When As substituting for Se in monoclinic HgCu2GeS2Se2 (C2) (1 out of 8) is calculated with DFT (r2SCAN), the calculated energy gap between occupied and unoccupied states is 0.000 eV.

We ran HISS on Cd substituting for Ag in triclinic AgSe2O5 (P-1) (1 out of 4) and found that its calculated energy gap between occupied and unoccupied states is 1.853 eV, its net spin magnetic moment per cell is 1 μ_B and its maximum local spin moment is 0.554 μ_B.

When In substituting for Pb (site 1 of 4) in Pb4Sn2Se5Te (P3m1) (1 in 12) is calculated with DFT-PBEsol, the calculated energy gap between occupied and unoccupied states is 0.000 eV.

We ran r2SCAN+D3(BJ)-ATM on P substituting for Se in stannite SnCdAg2Se4 (1 out of 20) and found that its calculated energy gap between occupied and unoccupied states is 0.179 eV.

When Au substituting for Cu in stannite copper cadmium tin sulfide (I-42m) (1 out of 8) is calculated with DFT-PBEsol, the calculated energy gap between occupied and unoccupied states is 0.123 eV.

We ran hybrid DFT (HSE06) on a 2D slab of niobium selenide (Nb2Se) and found that its calculated energy gap between occupied and unoccupied states is 0.000 eV.

When Cd substituting for Li in orthorhombic lithium calcium antimonide (LiCaSb) (Pnma) (1 out of 8) is calculated with DFT-PBEsol, the calculated energy gap between occupied and unoccupied states is 0.000 eV.

We ran DFT-PBEsol on Mg substituting for In (site 1 of 5) in In5GaPSb5 (Cm) (1 in 15) and found that its calculated energy gap between occupied and unoccupied states is 0.000 eV.

When As substituting for Se in tetragonal ordered PbSe0.5S0.5 (P4/mmm) (+0.75% biaxial strain in the (001) plane, 1/8 doping) is calculated with DFT-PBEsol, the calculated energy gap between occupied and unoccupied states is 0.000 eV.

We ran mBEEF on a neutral Al-on-As antisite (site 2 of 6) in InGaAl4As6 (P3m1) (48-atom cell) and found that its calculated energy gap between occupied and unoccupied states is 0.000 eV.

We ran r2SCANh on a neutral missing Te atom (next to 1 Hf and 2 Zr) in monoclinic ordered Hf0.75Zr0.25S1.25Te0.75 (Pm) (24 atoms/cell) (remark: doubtful: a hybrid seldom loses a moment, so this one has probably kept a false state from its start) and found that its calculated energy gap between occupied and unoccupied states is 0.000 eV, its net spin magnetic moment per cell is 0.000 μ_B and its maximum local spin moment is 0.059 μ_B.

We ran DFT-PBEsol on Cu2ZrSTe2 (P-1) and found that its calculated energy gap between occupied and unoccupied states is 0.094 eV.

When Cl substituting for Se (site 2 of 3) in trigonal ordered In0.25Ga0.75Te0.25Se0.75 (P3m1) (1 out of 12) is calculated with HSE06+D3(BJ), the calculated energy gap between occupied and unoccupied states is 0.000 eV.

When S substituting for O (next to 2 Ni) in cubic yttrium nickel oxide (Y2Ni2O7) (Fd-3m) (1 out of 28) is calculated with vdW-DF2 (remark: doubtful: the moment doesn't fit the electron count, so bands are partly filled on this k-mesh), the calculated energy gap between occupied and unoccupied states is 0.000 eV.

When Br substituting for O (site 1 of 6) in monoclinic Bi2S3O12 (C2/c) (1 out of 24) is calculated with HISS, the calculated energy gap between occupied and unoccupied states is 2.648 eV, the net spin magnetic moment per cell is 1 μ_B and the maximum local spin moment is 0.357 μ_B.

We ran hybrid DFT (HSE06) on a neutral missing N atom (site 2 of 4) in orthorhombic ordered In0.5Al0.5N (Pmn2_1) (32 atoms/cell) and found that its calculated energy gap between occupied and unoccupied states is 0.000 eV.